First-principles data

We ran HSE06-D3(BJ)//r2SCAN+rVV10 on the reaction OH* + Hhfac → hfac* + H2O (Hhfac = hexafluoroacetylacetone (enol)) on amorphous SiO2 surface bearing 4.1 OH groups per nm² (slab cell with a surface area of 1.45 nm²) (remark: r2SCAN+rVV10 missed its lab check on barriers; one patch of a glass that a learned potential made; the slab has a lower form) and found that its activation barrier from the adsorbed state is 1.27 eV and its apparent barrier (transition state vs. separated reactants) is 0.43 eV.

We ran rev-vdW-DF2 on Ir(CO)2* → Ir(CO)* + CO* on Si-terminated IrSi(011) (b < a < c) (remark: this method puts whole depositions too far uphill) and found that its reaction energy at infinite separation of the adsorbed species is 0.51 eV.

When an O atom (neighbours Zn at 2.01 Å (which has 4 O), Ga at 2.09 Å (5 O), In at 2.16 Å (6 O), In at 2.31 Å (6 O); 2.51 Å from the defect) at interstitial H (charge 0; as H on metal; nearest metals Zn at 1.7 Å, Ga at 1.9 Å, In at 2.9 Å, Ga at 3.1 Å and In at 3.1 Å) in non-crystalline In–Ga–Zn oxide with [In]:[Ga]:[Zn] = 2:2:1 is calculated with DFT-r2SCAN (remark: a learned potential made the glass; the structure isn't a minimum in HSE06; this form is never the stable one in HSE06), the ¹⁷O isotropic hyperfine coupling constant is -21.8 MHz, the oxygen-17 principal hyperfine parameter A of smallest magnitude is 0.5 MHz, the intermediate-magnitude principal component of the oxygen-17 hyperfine interaction is 0.6 MHz and the largest-magnitude principal value of the ¹⁷O hyperfine tensor is -66.4 MHz.

We ran ωB97M-V//ωB97X-D3(BJ) on the gas-phase dissociation GeCl2(NEtMe) → GeCl2 + NEtMe (remark: not checked against measurements) and found that its BDE at 0 K is 1.12 eV.

When the reaction O-H* + MoCl5 → O-MoCl4* + HCl at a full inhibitor layer of (dimethylamino)trimethylsilane (bound by SiMe3(NMe2) + H* → SiC3H9* + C2H7N; 3.9 per nm²), less one molecule per cell, on amorphous Ta2O5 surface bearing 4.7 OH groups per nm² (in-plane cell area 1.27 nm², pressure of the gas 10 Pa) is calculated with transition-state theory on optB88-vdW//r2SCAN+rVV10 (remark: not checked against measurements; a product has no bond to the surface, and might desorb; a surface atom is drawn up, over an unknown barrier; from a constrained structure, not a true saddle; one patch of a glass that a learned potential made; the slab has a lower form; the true top may be higher; with estimated vibrations), the log₁₀ of the net reaction rate per surface site (s⁻¹) at 250 °C, side reactions ignored is -7.7, the log₁₀ of the net reaction rate per surface site (s⁻¹) at 400 °C, side reactions ignored is -6.1 and the log₁₀ of the net reaction rate per surface site (s⁻¹) at 550 °C, side reactions ignored is -5.0.

We ran transition-state theory on HSE06-D3(BJ)//r2SCAN+rVV10 on HfCl4 adsorbed on a full inhibitor layer of butanal (bound by butanal + H* → C4H9O*; 3.0 per nm²) on m-ZrO2(-111) hydroxylated with 4.5 bridging OH nm⁻² (slab cell with a surface area of 1.33 nm²) (remark: not checked against measurements; with estimated vibrations) and found that its Arrhenius parameter E_a of molecular desorption at 250 °C is 1.77 eV, its log10[k_des,mol (s⁻¹)] at 150 °C is -2.7, its log10[k_des,mol (s⁻¹)] at 250 °C is 1.3 and its log10[k_des,mol (s⁻¹)] at 350 °C is 4.0.

When an O atom (neighbours Ga at 1.84 Å (which has 4 O), In at 2.11 Å (5 O), In at 2.21 Å (6 O); 2.57 Å from the defect) at an O vacancy (charge 0; the missing O was bonded to 2 In and 2 Ga; nearest metals Ga at 1.8 Å, In at 1.9 Å, Ga at 2.2 Å, In at 2.7 Å and Ga at 3.3 Å) in amorphous InGaO_x (In/Ga = 3/1) is calculated with DFT-r2SCAN (remark: not checked against measurements; a learned potential made the glass; it may ionize in a larger cell; with the core hole its sign may differ), the O 1s binding energy shift without final-state effects, relative to the O average in the defect-free film is 0.21 eV and the O 1s binding energy shift in the initial-state approximation, relative to the same atom without the defect is 0.37 eV.

When the gas-phase dissociative ionization e⁻ + MeSO3H → CH2SO2OH⁺ (as loosely held pieces) + H + 2 e⁻ (parent molecule: methanesulfonic acid) is calculated with CCSD(T)//ωB97X-D3(BJ) (remark: not checked against measurements; DFT may falsely share the charge between the ion's pieces), the thermochemical onset at 0 K is 11.20 eV.

We ran r2SCAN+rVV10 on the reaction Hf(OtBu)4 → Hf(OtBu)3* + OtBu* (Hf(OtBu)4 = tetrakis(tert-butoxo)hafnium) at a full inhibitor layer of butanal (bound by butanal → C4H7O* + ½ H2; 3.8 per nm²), less one molecule per cell, on clean Ru(0001) surface (slab cell with a surface area of 1.57 nm²) (remark: not checked against measurements; the inhibitors move aside, over an unknown barrier) and found that its energy change of reaction from isolated reactants to adsorbed products is -0.43 eV.

We ran DFT-r2SCAN on interstitial C in monoclinic HfO2 (P21/c) (net spin 1 μB at charge +3 and 0 μB at charge +2, in a metastable form at charge +2) (remark: one charge is never the lowest (negative U); such values missed their lab check) and found that its Franck–Condon energy E_FC in final charge state +3, from the ground-state geometry of initial charge state +2 is 1.76 eV, its S (q = +3, from the q = +2 geometry) is 45, its effective phonon energy ħΩ in charge state +3, along the +3/+2 configuration coordinate is 36 meV, its Franck–Condon energy E_FC in final charge state +2, from the ground-state geometry of initial charge state +3 is 1.77 eV, its S (q = +2, from the q = +3 geometry) is 42 and its effective phonon energy ħΩ in charge state +2, along the +3/+2 configuration coordinate is 39 meV.

When wurtzite AlN with Li on 4.17% of the cation sites and Ti on 8.33% of the cation sites (stress-free, one quasi-random Al42Ti4Li2N48 cell) is calculated with DFT-r2SCAN, the piezoelectrically stiffened longitudinal sound velocity along the c axis is 10.36 km/s.

When the gas-phase reaction TiCl3(OSiH3) → TiCl3 + OSiH3 is calculated with ωB97M-V//PBE0-D3(BJ) (remark: not checked against measurements; unsure, as CCSD(T) disagrees), the bond dissociation energy at 298 K (as an enthalpy) is 433.1 kJ mol⁻¹, the free energy change ΔG for the reaction at 298 K, 1 bar is 383 kJ mol⁻¹, the free energy change ΔG for the reaction at 500 K, 1 bar is 347 kJ mol⁻¹ and the free energy change ΔG for the reaction at 700 K, 1 bar is 311 kJ mol⁻¹.

When the boron-containing Σ = 7 (321)[-111] symmetrical tilt boundary in face-centred cubic Ir (1.21 solute atoms/nm²) is calculated with RPBE (remark: the same calculation in r2SCAN missed its lab check), the most negative segregation energy among the sites, from the most stable site in bulk Ir (negative = attractive) is -1.49 eV.

When the reaction W((CH3)3CN)(N(CH3)2)2* → W(N(CH3)2)2* + (CH3)3CN* on W(110) is calculated with harmonic transition-state theory on optB88-vdW//rev-vdW-DF2 (remark: the same calculation in rev-vdW-DF2 missed its lab check on barriers), the log10 k_f(200 °C) in s⁻¹ is 1.3, the log10 k_f(300 °C) in s⁻¹ is 3.2, the log10 k_f(400 °C) in s⁻¹ is 4.5 and the log10 of the site-normalized backward rate constant in s⁻¹ at unit coverages, 300 °C is -7.6.

We ran r2SCAN with HSE06 band edges on Ag on Al's site in InAl3P4 (P-43m) (an ordered alloy, in the growth that favours it most, with chemical potentials relative to the elements of 0 eV for Ag and -1.42 eV for Al) (remark: the defect may not keep this charge in a larger cell; not checked against measurements) and found that its formation energy at the VBM for charge state +2 is 2.33 eV.

When gaseous ScCl2(NEtMe) (name: dichloro(ethylmethylamido)scandium) is calculated with binary-encounter-Bethe (BEB) theory on Hartree-Fock orbitals with an ωB97M-V threshold (remark: not checked against measurements; Hartree-Fock's electronic state may differ from DFT's), the k_iz (Maxwellian, T_e = 2 eV) is 4.3e-16 m³/s, the k_iz (Maxwellian, T_e = 3 eV) is 3.6e-15 m³/s, the k_iz (Maxwellian, T_e = 5 eV) is 2.4e-14 m³/s and the k_iz (Maxwellian, T_e = 10 eV) is 1.3e-13 m³/s.

When the reaction B-O + NH3 → B-NH2 + H-O of one molecule with one B-O bond in borophosphosilicate glass with three B and two P to 14 Si (modelled as Si28B6P4O75) (at one 1.35 Å bond picked as typical, with the attacked B bonded to 3 O, and the leaving O to 1 B and 1 Si at an angle of 149° to the bond) is calculated with PBE0-D3(BJ) on r2SCAN+rVV10 geometries (remark: barely checked against measurements; the glass is a bond-switching model; other bonds change too; probably about 0.2 eV too low, to judge by coupled cluster on molecules; includes the molecule's move from another atom, where it may react more easily), the E_a (from the molecule's lowest state next to the bond) is 1.79 eV.

When an antiparallel bilayer of BN midway between Ab Ba and Ab Cb stacking (stacking sequence read from the bottom up, capital letters denote anions) is calculated with rev-vdW-DF2 in Quantum ESPRESSO on VASP's geometries (remark: not checked against measurements; sensitive to the choice of valence shells), the energy relative to Ab Ba stacking is 5.23 meV per unit cell.

We ran scalar-relativistic r2SCAN on a neutral B atom interacting with a neutral Tc atom in vacuum (most stable electronic state found, E = 0 for the dissociated atoms) (remark: not checked against measurements; r2SCAN's free Tc atom has a configuration that isn't the lowest in CCSD(T)) and found that its interatomic potential at 0.7 Å is 156.8 eV, its interatomic potential at 0.8 Å is 92.01 eV, its interatomic potential at 0.9 Å is 53.65 eV, its interatomic potential at 1 Å is 30.52 eV, its interatomic potential at 1.1 Å is 16.10 eV and its interatomic potential at 1.2 Å is 7.302 eV.

When a freestanding HfO2 membrane with (101) faces and 6 cation layers, derived from the tetragonal P42/nmc polymorph (In one cation layer below the outermost, 2 In-for-Hf substitution and 1 missing O per 45 Å² cell, nothing adsorbed, axes of the 3.6 × 3.6 × 5.2 Å cell) is calculated with one-shot HSE06 on r2SCAN+rVV10 orbitals and geometries (remark: the same calculation in r2SCAN+rVV10 missed its lab check; the doped film is only metastable; the doped film is only metastable with the dopants in the middle), the segregation energy from the film's middle (negative if favorable) is -0.838 eV per In.

We ran DFT-r2SCAN on an In atom (bonded to 6 O; to 5 O without the defect; 2.67 Å from the defect) at interstitial H (charge -1; as a hydroxyl; nearest metals Ga at 2.4 Å, Zn at 2.6 Å, Ga at 2.6 Å, In at 2.7 Å and In at 2.9 Å) in amorphous phase of InGaZnO4 (3 K/ps quench) (remark: such values missed their lab check, which had only other elements; a learned potential made the glass; metals trap two of the electrons, and in HSE06 such forms are almost never as stable as charge +1; includes a lasting rearrangement of the glass) and found that its C_Q (e²qQ/h) of ¹¹⁵In is -159 MHz and its EFG asymmetry parameter η is 0.83.

When the dissociation of adsorbed MoO(CH3)Cl into adsorbed Mo(CH3)Cl and O on Mo(110) is calculated with optB88-vdW//rev-vdW-DF2 (remark: the same calculation in rev-vdW-DF2 missed its lab check), the forward barrier E_a,fwd, referenced to the adsorbed reactant is 0.23 eV.

When the removal of one surface atom as PdCl2(g) on Pd(110) slab, initially bare, with Cl surface coverage of 14.0 atoms per square nanometre (A = 0.86 nm² per surface cell) is calculated with rev-vdW-DF2//r2SCAN+rVV10 (remark: not checked against measurements; a rebuilt layer, which a real surface needn't reach; an upper bound; its electronic state is in doubt; r2SCAN+rVV10's magnetism here may be an artefact), the removal energy at the easiest site found, with any ligands taken from the surface is 3.70 eV.

When interstitial Zr (Zr_i) in zinc-blende Si0.5Ge0.5 (ordered alloy, at the energy minimum of the migration path) is calculated with DFT-HSE06 (remark: not checked against measurements), the defect relaxation volume for q = 0 is 15.8 Å³.